First-principles data

gas-phase reaction Te(OtBu)2 → Te(OtBu) + OtBu
functional: ωB97M(2)//PBE0-D3(BJ)
remark: not checked against measurements
bond dissociation enthalpy (BDE) at 298 K: 251.1 kJ mol⁻¹

gas-phase reaction TaBr5 → TaBr4 + Br
functional: ωB97M(2)//PBE0-D3(BJ)
bond dissociation enthalpy (BDE) at 298 K: 275.5 kJ mol⁻¹